At the DFT (PBE) level, the point defect V_Se[0] in orthorhombic Pb3 S1 Se2 (Immm) (calculated in a cell of 30 atoms) shows an average outward displacement of the defect's nearest neighbors of -0.073 Å and a largest atomic shift in the host crystal of 0.116 Å.
According to DFT (PBE), the point defect P_In[0] in cubic In3 Na1 P4 Sr1 (P-43m) (calculated in a cell of 36 atoms) has an average outward displacement of the defect's nearest neighbors of -0.250 Å and a largest atomic shift in the host crystal of 0.252 Å.
According to DFT (r2SCAN), the point defect V_O[0] (5-fold site) in tetragonal K3 Nb1 O8 (I-42m) (calculated in a cell of 24 atoms) has an average outward displacement of the defect's nearest neighbors of -0.609 Å and a largest atomic shift in the host crystal of 0.610 Å.
At the DFT (r2SCAN) level, the point defect V_Al[0] (site 2 of 2) in trigonal ordered Sc0.25In0.25Al0.5N (P3m1) (calculated in a cell of 32 atoms) shows an average outward displacement of the defect's nearest neighbors of 0.321 Å and a largest atomic shift in the host crystal of 0.352 Å.
At the DFT (PBEsol) level, a neutral Ga vacancy in MnPtGa (P63/mmc) (36-atom cell) shows an average outward displacement of the defect's nearest neighbors of -0.151 Å and a largest atomic shift in the host crystal of 0.928 Å.
At the DFT (PBE) level, the point defect V_Si[0] (next to 2 Ge and 2 Si) in orthorhombic Ge1 Si2 (Imm2) (calculated in a cell of 30 atoms) shows an average outward displacement of the defect's nearest neighbors of -0.155 Å and a largest atomic shift in the host crystal of 0.244 Å.
According to PBE+D3(BJ), the point defect S_Se[0] (site 3 of 3) in trigonal ordered TaSe1.5S0.5 (P3m1) (calculated in a cell of 24 atoms) has an average outward displacement of the defect's nearest neighbors of -0.031 Å and a largest atomic shift in the host crystal of 0.034 Å.
According to DFT (PBEsol), the point defect V_Al[0] (site 4 of 4) in monoclinic ordered Ga0.125Al0.875As (C2/m) (calculated in a cell of 32 atoms) has an average outward displacement of the defect's nearest neighbors of 0.026 Å and a largest atomic shift in the host crystal of 0.212 Å.
At the DFT (PBEsol) level, the point defect In_Li[0] in tetragonal In1 Li1 O1 (P4/mmm) (calculated in a cell of 24 atoms) shows an average outward displacement of the defect's nearest neighbors of 0.021 Å and a largest atomic shift in the host crystal of 0.085 Å.
At the DFT (r2SCAN) level, a neutral Ga vacancy in zinc-blende GaN (F-43m) (32-atom cell) shows an average outward displacement of the defect's nearest neighbors of 0.186 Å and a largest atomic shift in the host crystal of 0.186 Å.
At the DFT (PBE) level, the point defect V_Hf[0] (site 1 of 3) in orthorhombic ordered Hf0.75Ti0.25N (Pmm2) (calculated in a cell of 32 atoms) shows an average outward displacement of the defect's nearest neighbors of 0.082 Å and a largest atomic shift in the host crystal of 0.098 Å.
According to DFT (PBEsol), the point defect V_P[0] (site 2 of 4) in triclinic As2 Ga1 In5 P4 (P1) (calculated in a cell of 24 atoms) has an average outward displacement of the defect's nearest neighbors of -0.188 Å and a largest atomic shift in the host crystal of 0.497 Å.
At the DFT (PBEsol) level, the point defect V_Mn[0] (site 2 of 2) in rhombohedral Mg1 Mn4 O8 (R-3m) (calculated in a cell of 26 atoms) shows an average outward displacement of the defect's nearest neighbors of 0.081 Å and a largest atomic shift in the host crystal of 0.113 Å.
At the PBE+D3(BJ) level, the point defect V_I[0] (next to 3 Cd) in rhombohedral Cd1 I4 Pb1 (R-3m) (calculated in a cell of 24 atoms) shows an average outward displacement of the defect's nearest neighbors of 0.197 Å and a largest atomic shift in the host crystal of 0.222 Å.
According to DFT (PBE), the point defect V_Mo[0] in bcc molybdenum (calculated in a cell of 32 atoms) has an average outward displacement of the defect's nearest neighbors of -0.012 Å and a largest atomic shift in the host crystal of 0.031 Å.
According to DFT (PBE), the point defect Sc_Ta[0] in orthorhombic scandium tantalate (ScTaO4) (Cmmm) (calculated in a cell of 24 atoms) has an average outward displacement of the defect's nearest neighbors of 0.101 Å and a largest atomic shift in the host crystal of 0.127 Å.
According to DFT (PBE), the point defect V_La[0] in rhombohedral H4 La1 Sc1 (R-3m) (calculated in a cell of 24 atoms) has an average outward displacement of the defect's nearest neighbors of 0.113 Å and a largest atomic shift in the host crystal of 0.259 Å.
At the r2SCAN+rVV10 level, the point defect V_Te[0] (site 2 of 3) in trigonal ordered MoS0.5Se0.75Te0.75 (P3m1) (calculated in a cell of 36 atoms) shows an average outward displacement of the defect's nearest neighbors of -0.067 Å and a largest atomic shift in the host crystal of 0.076 Å.
At the DFT (PBE) level, the point defect Cu_S[0] (site 1 of 3) in orthorhombic copper thiophosphate (Cu3PS4) (Pmn21) (calculated in a cell of 32 atoms) shows an average outward displacement of the defect's nearest neighbors of 0.181 Å and a largest atomic shift in the host crystal of 0.319 Å.
According to DFT (r2SCAN), a neutral As-on-In antisite in CuPt-ordered InGaAs2 (R3m) (28-atom cell) has an average outward displacement of the defect's nearest neighbors of -0.019 Å and a largest atomic shift in the host crystal of 0.103 Å.
According to DFT (PBEsol), the point defect Ge_Si[0] (site 4 of 13) in monoclinic Ge1 Si13 (Cm) (calculated in a cell of 42 atoms) has an average outward displacement of the defect's nearest neighbors of 0.035 Å and a largest atomic shift in the host crystal of 0.036 Å.
At the DFT (PBE) level, the point defect v_Ti[0] in orthorhombic O4 Ti1 V1 (Cmmm) (biaxial ε∥ = +1% on (001) ≡ {001}_tet, 24 atoms/cell) shows an average outward displacement of the defect's nearest neighbors of 0.204 Å and a largest atomic shift in the host crystal of 0.274 Å.
At the DFT (PBEsol) level, the point defect V_Al[0] (site 5 of 5) in trigonal Al5 Ga1 N6 (P3m1) (calculated in a cell of 48 atoms) shows an average outward displacement of the defect's nearest neighbors of 0.226 Å and a largest atomic shift in the host crystal of 0.235 Å.
According to DFT (PBEsol), a neutral Pb-on-Pt antisite (site 3 of 4) in Pt10HgPbSi2 (Pmmm) (28-atom cell) has an average outward displacement of the defect's nearest neighbors of 0.079 Å and a largest atomic shift in the host crystal of 0.226 Å.